Calculated properties

Q: What does HSE06 on r2SCAN geometries give for BAs (F-43m) with a substitutional silicon concentration of 1.1×10²¹ cm⁻³ (3.12% of the arsenic sublattice) (periodic neutral impurities, r2SCAN lattice of the undoped host, spin-orbit coupling neglected) (remark: this method missed its lab check)?
A: The calculated shift in band-gap energy when the undoped host is given as many holes, balanced by a uniform negative background charge is -0.014 eV, the optical mass m_opt with the acceptors replaced by host atoms and jellium at the same hole count is 0.350 mₑ and the bare plasma energy of the undoped host with the same number of holes in jellium is 2.12 eV.

Task: estimate the r2SCAN on r2SCAN+rVV10 geometries result for hexagonal 2H-WS₂ (P63/mmc) with S sites 2.08% occupied by Cl (7.7×10²⁰ dopants/cm³) (3D bulk layered phase, charge-neutral ordered dopants, undoped r2SCAN+rVV10 cell, 3m dopant site, no spin-orbit) (remark: the same calculation in HSE06 missed its lab check; another form is close in energy, and other methods may prefer it).
Answer: calculated band gap change of the undoped host at the same electron concentration in a jellium background -0.003 eV

Q: What does LAK on r2SCAN geometries give for MgZnO₂ (Pmc21) with 12.5% of the Zn sites occupied by Al (2.6×10²¹ cm⁻³) (ordered alloy, periodically repeated neutral dopants, lattice constants fixed at the undoped r2SCAN values, no SOC) (remark: the same calculation in HSE06 missed its lab check)?
A: The calculated band gap change of the undoped host at the same electron concentration in a jellium background is -0.029 eV, the blue shift of the absorption edge of the undoped host at the same electron concentration in jellium is 1.556 eV, the conductivity effective mass of the undoped host with an equal electron concentration in jellium is 0.595 mₑ and the unscreened plasma energy Ep of the undoped host with an equal conduction-electron density on a uniform positive background is 2.48 eV.

Task: estimate the LAK on r2SCAN geometries result for In2O3 (Ia-3) with Zr on 1.56% of the In sites (4.8×10²⁰ cm⁻³) (periodic array of neutral dopants, site beside 6 O, at the undoped r2SCAN lattice, site symmetry 2, no spin-orbit coupling) (remark: the same calculation in HSE06 missed its lab check; another form is close in energy, and other methods may prefer it).
Answer: calculated band gap change of the undoped host at the same electron concentration in a jellium background -0.002 eV, blue shift of the absorption edge of the undoped host at the same electron concentration in jellium 0.820 eV, conductivity effective mass of the undoped host with an equal electron concentration in jellium 0.334 mₑ and unscreened plasma energy Ep of the undoped host with an equal conduction-electron density on a uniform positive background 1.40 eV

Task: estimate the r²SCAN result for crystalline InAlP₂ (P-4m2) with 3.4×10²⁰ cm⁻³ of Mg impurities at 3.12% In-site occupancy (ordered alloy, periodically repeated neutral dopants, lattice constants fixed at the undoped r2SCAN values, no SOC) (remark: the same calculation in HSE06 missed its lab check).
Answer: calculated shift in band-gap energy when the undoped host is given as many holes, balanced by a uniform negative background charge 0.014 eV, optical mass m_opt with the acceptors replaced by host atoms and jellium at the same hole count 0.590 mₑ and bare plasma energy of the undoped host with the same number of holes in jellium 0.892 eV

Q: What does r2SCAN on r2SCAN+rVV10 geometries give for 2H-MoS₂ (P63/mmc) containing 2.3×10²¹ cm⁻³ substitutional Zr_Mo defects (12.5% of Mo sites) (neutral dopants periodically arranged in the layered bulk, cell fixed to the undoped r2SCAN+rVV10 one, spin-orbit interaction omitted) (remark: the same calculation in HSE06 missed its lab check)?
A: The calculated shift in band-gap energy when the undoped host is given as many holes, balanced by a uniform negative background charge is 0.032 eV, the optical mass m_opt with the acceptors replaced by host atoms and jellium at the same hole count is 1.11 mₑ and the bare plasma energy of the undoped host with the same number of holes in jellium is 2.39 eV.

Task: estimate the LAK on r2SCAN geometries result for In2O3 (Ia-3) with H on 1.04% of the O sites (4.8×10²⁰ cm⁻³) (periodic array of neutral dopants, at the undoped r2SCAN lattice, no spin-orbit coupling) (remark: the same calculation in HSE06 missed its lab check).
Answer: calculated band gap change of the undoped host at the same electron concentration in a jellium background -0.002 eV, blue shift of the absorption edge of the undoped host at the same electron concentration in jellium 0.820 eV, conductivity effective mass of the undoped host with an equal electron concentration in jellium 0.334 mₑ and unscreened plasma energy Ep of the undoped host with an equal conduction-electron density on a uniform positive background 1.40 eV

Task: estimate the LAK on r2SCAN geometries result for MgZnO2 (Pmc21) with Nb on 6.25% of the Zn sites (1.3×10²¹ cm⁻³) (ordered alloy, periodic array of neutral dopants, at the undoped r2SCAN lattice, no spin-orbit coupling) (remark: the same calculation in HSE06 missed its lab check).
Answer: calculated band gap change of the undoped host at the same electron concentration in a jellium background -0.011 eV, blue shift of the absorption edge of the undoped host at the same electron concentration in jellium 1.085 eV, conductivity effective mass of the undoped host with an equal electron concentration in jellium 0.504 mₑ and unscreened plasma energy Ep of the undoped host with an equal conduction-electron density on a uniform positive background 1.90 eV

Q: What does r²SCAN give for CdTe (F-43m) at a substitutional Al doping level of 9.0×10²⁰ cm⁻³ (Cd-site dopant fraction x = 6.25%) (periodically repeated neutral impurity, at the pure host's r2SCAN+rVV10 lattice constants, SOC not included) (remark: the same calculation in HSE06 missed its lab check)?
A: The calculated band gap change of the undoped host at the same electron concentration in a jellium background is -0.020 eV.

Task: estimate the r²SCAN result for BAs (F-43m) with a substitutional carbon concentration of 2.3×10²¹ cm⁻³ (6.25% of the boron sublattice) (periodic neutral impurities, r2SCAN lattice of the undoped host, spin-orbit coupling neglected) (remark: the same calculation in HSE06 missed its lab check).
Answer: calculated band gap change of the undoped host at the same electron concentration in a jellium background -0.019 eV, conductivity effective mass of the undoped host with an equal electron concentration in jellium 0.404 mₑ and unscreened plasma energy Ep of the undoped host with an equal conduction-electron density on a uniform positive background 2.79 eV

Q: What does r²SCAN give for InSb (F-43m) at a substitutional Te doping level of 9.0×10²⁰ cm⁻³ (Sb-site dopant fraction x = 6.25%) (periodically repeated neutral impurity, at the pure host's r2SCAN+rVV10 lattice constants, SOC not included) (remark: the same calculation in HSE06 missed its lab check)?
A: The calculated band gap change of the undoped host at the same electron concentration in a jellium background is -0.004 eV.

Q: What does r²SCAN give for Zn₂SnO₄ (P₄₁₂₂), with 6.25% of Zn replaced by Zr (1.5 × 10^21 cm^-3) (ordered neutral dopants, site CN = 6 (O neighbors), undoped-host lattice (r2SCAN), site sym. 2, w/o SOC) (remark: the same calculation in HSE06 missed its lab check; another form is close in energy, and other methods may prefer it)?
A: The calculated band gap change of the undoped host at the same electron concentration in a jellium background is -0.042 eV, the blue shift of the absorption edge of the undoped host at the same electron concentration in jellium is 1.892 eV, the conductivity effective mass of the undoped host with an equal electron concentration in jellium is 0.586 mₑ and the unscreened plasma energy Ep of the undoped host with an equal conduction-electron density on a uniform positive background is 2.70 eV.

Q: What does HSE06 on r2SCAN geometries give for MgZnO₂ (Pmc21) with 12.5% of the Zn sites occupied by Ga (2.6×10²¹ cm⁻³) (ordered alloy, periodically repeated neutral dopants, lattice constants fixed at the undoped r2SCAN values, no SOC) (remark: this method missed its lab check)?
A: The calculated band gap change of the undoped host at the same electron concentration in a jellium background is -0.304 eV, the blue shift of the absorption edge of the undoped host at the same electron concentration in jellium is 1.417 eV, the conductivity effective mass of the undoped host with an equal electron concentration in jellium is 0.547 mₑ and the unscreened plasma energy Ep of the undoped host with an equal conduction-electron density on a uniform positive background is 2.58 eV.

Q: What does LAK on r2SCAN geometries give for AlAs (F-43m) with Si on 3.12% of the Al sites (6.8×10²⁰ cm⁻³) (periodic array of neutral dopants, at the undoped r2SCAN lattice, no spin-orbit coupling) (remark: the same calculation in HSE06 missed its lab check)?
A: The calculated band gap change of the undoped host at the same electron concentration in a jellium background is -0.002 eV, the conductivity effective mass of the undoped host with an equal electron concentration in jellium is 0.433 mₑ and the unscreened plasma energy Ep of the undoped host with an equal conduction-electron density on a uniform positive background is 1.48 eV.